parkerite-type Rh3Bi2S2, r2SCAN-optimized geometry, lattice parameters a > b > c
functional: r2SCAN + SOC + Boltzmann transport with a constant relaxation time
remark: the same calculation in r2SCAN missed its lab check on Hall coefficients for a constant mean free path; a component's sign depends on the scattering that is assumed; so anisotropic that a polycrystal's value can lie far from the mean
ordinary weak-field Hall coefficient at 295 K (negative if electron-like) (averaged over directions): -1.12 ×10⁻¹⁰ m³/C

lanthanum iridium silicide (LaIr2Si2) (P4/nmm), r2SCAN lattice parameters and atomic positions
functional: LAK + Boltzmann transport with a constant mean free path
remark: the same calculation in r2SCAN missed its lab check; so anisotropic that a polycrystal's value can lie far from the mean
ordinary weak-field Hall coefficient at 295 K (negative if electron-like) (field along a): 3.62 ×10⁻¹⁰ m³/C
ordinary weak-field Hall coefficient at 295 K (negative if electron-like) (field along c): 0.582 ×10⁻¹⁰ m³/C
ordinary weak-field Hall coefficient at 295 K (negative if electron-like) (averaged over directions): 2.61 ×10⁻¹⁰ m³/C

Nb5Ni4P4 (I4/m), r2SCAN structure
functional: PBEsol + Boltzmann transport with a constant relaxation time
remark: the same calculation in r2SCAN missed its lab check on Hall coefficients for a constant mean free path; a component's sign depends on the scattering that is assumed
ordinary weak-field Hall coefficient at 295 K (negative if electron-like) (field along a): -0.268 ×10⁻¹⁰ m³/C
ordinary weak-field Hall coefficient at 295 K (negative if electron-like) (field along c): -1.18 ×10⁻¹⁰ m³/C
ordinary weak-field Hall coefficient at 295 K (negative if electron-like) (averaged over directions): -0.571 ×10⁻¹⁰ m³/C

elemental thallium (Fm-3m), r2SCAN lattice parameters and atomic positions
functional: HSE06 + Boltzmann transport with a constant relaxation time
remark: the same calculation in r2SCAN missed its lab check on Hall coefficients for a constant mean free path; the lattice has imaginary phonons at 295 K in one or more functionals
ordinary weak-field Hall coefficient at 295 K (negative if electron-like): 0.127 ×10⁻¹⁰ m³/C